Calculated properties

Task: estimate the r2SCAN result for L12 CrPt3 [Pm-3m] (at 300 K).
Answer: phonon frequency below which 50% of the heat is carried 65 1/cm and phonon frequency below which 90% of the heat is carried 136 1/cm

Task: estimate the r2SCAN+SOC result for holes in ordered BaZr0.5Ti0.5N2 [P4mm, #99] (remark: The undoped crystal's own electrons and holes change the coefficient by 10 μV/K or more up to 10¹⁸ per cm³ at 900 K, and the second set's often at heavier doping and lower temperature too. Those values hang on the gap, and on giving electrons and holes the same relaxation time. r2SCAN usually makes a gap too narrow. HSE06 gives these bands a gap of 1.86 eV).
Answer: (PF/τ)_max (300 K) 22 ×10¹⁰ W/(m K² s), (PF/τ)_max (600 K) 60 ×10¹⁰ W/(m K² s) and (PF/τ)_max (900 K) 91 ×10¹⁰ W/(m K² s)

Q: What does r2SCAN give for AgCu2PSe4 [I-42m]?
A: The optical dielectric constant is 11.5, the phonon contribution to the static permittivity is 1.82, the refractive index is 3.39, the double refraction is 0.122, the reflectance in the transparent region below the gap is 0.297 and the optical polarizability is 32.3 Å³ per formula unit.

Q: What does r2SCAN+SOC give for holes in HfSn(PO4)2 [C2/m, #12]?
A: The absolute Seebeck coefficient S(T = 900 K) at doping level N = 1e+18 cm⁻³ is 763 uV/K, the absolute Seebeck coefficient S(T = 900 K) at doping level N = 1e+19 cm⁻³ is 565 uV/K, the absolute Seebeck coefficient S(T = 900 K) at doping level N = 1e+20 cm⁻³ is 367 uV/K and the absolute Seebeck coefficient S(T = 900 K) at doping level N = 1e+21 cm⁻³ is 171 uV/K.

Q: What does r2SCAN+SOC give for holes in SrAg2O2 (strontium silver oxide) [I41/amd, #141]?
A: The absolute Seebeck coefficient S(T = 300 K) at doping level N = 1e+18 cm⁻³ is 602 uV/K, the absolute Seebeck coefficient S(T = 300 K) at doping level N = 1e+19 cm⁻³ is 404 uV/K, the absolute Seebeck coefficient S(T = 300 K) at doping level N = 1e+20 cm⁻³ is 216 uV/K and the absolute Seebeck coefficient S(T = 300 K) at doping level N = 1e+21 cm⁻³ is 73 uV/K.

Task: estimate the r2SCAN result for BiWSbO6 [C2, #5].
Answer: elastic modulus c46 -5.1 GPa

Task: estimate the r2SCAN result for Sr2Al2SiO7 [P21, #4].
Answer: Sr root mean square displacement (1D RMSD) at 0 K 0.040 angstrom, Al root mean square displacement (1D RMSD) at 0 K 0.043 angstrom, Si root mean square displacement (1D RMSD) at 0 K 0.041 angstrom and O root mean square displacement (1D RMSD) at 0 K 0.057 angstrom

Task: estimate the r2SCAN+U result for Co2SiO4 [Pnma, #62].
Answer: average self-force constant of Co 173 N/m, average self-force constant of Si 704 N/m and average self-force constant of O 278 N/m

Q: What does r2SCAN give for La3MnInS7 [P63]?
A: The pressure coefficient of the highest-frequency mode is 7.5 cm-1/GPa, the Grüneisen parameter γ_i of the highest-wavenumber mode is 1.11, the lowest mode Grüneisen constant from 50 cm-1 upwards is -0.4 and the K is 53 GPa.

Task: estimate the r2SCAN result for CaNiCu2 intermetallic [R-3m, #166].
Answer: room-temperature resistivity 16 μΩ·cm

Task: estimate the r2SCAN+rVV10 result for SrIn2P2 (strontium indium phosphide) [P63/mmc, #194] (at 300 K).
Answer: lattice thermal conductivity along the a axis within a single 100 nm grain 4.8 W m-1 K-1, lattice contribution to the thermal conductivity along b within one grain of size 100 nm 4.8 W m-1 K-1 and lattice contribution to the thermal conductivity along c within one grain of size 100 nm 2.9 W m-1 K-1

Q: What does r2SCAN give for high-pressure orthorhombic FeP4?
A: The average self-force constant of Fe is 322 N/m and the average self-force constant of P is 239 N/m.

Task: estimate the r2SCAN+rVV10 and r2SCAN result for Zn2SnSe4 (zinc tin selenide) [I-42m, #121].
Answer: elastic modulus c11 56.5 GPa, elastic modulus c12 28.3 GPa, elastic modulus c13 33.0 GPa, elastic modulus c33 62.7 GPa, elastic modulus c44 33.4 GPa and elastic modulus c66 31.5 GPa

Q: What does r2SCAN+U+rVV10 and HSE06 give for FeBr2 (iron bromide) [C2/m, #12]?
A: The strongest IR peak position is 153 1/cm, the infrared intensity I_IR of the strongest IR-active phonon is 169 km/mol, the summed IR intensity ΣI_IR is 347 km/mol and the highest polar LO phonon frequency is 241 1/cm.

Q: What does r2SCAN+rVV10 give for bulk Janus 3R-MoSeS (at 600 K)?
A: The phonon frequency below which 50% of the heat is carried is 84 1/cm and the phonon frequency below which 90% of the heat is carried is 145 1/cm.

Q: What does HSE06+SOC give for electrons in Zn2NBr [Pna21, #33]?
A: The absolute Seebeck coefficient S(T = 300 K) at doping level N = 1e+18 cm⁻³ is -310 uV/K, the absolute Seebeck coefficient S(T = 300 K) at doping level N = 1e+19 cm⁻³ is -133 uV/K and the absolute Seebeck coefficient S(T = 300 K) at doping level N = 1e+20 cm⁻³ is -35 uV/K.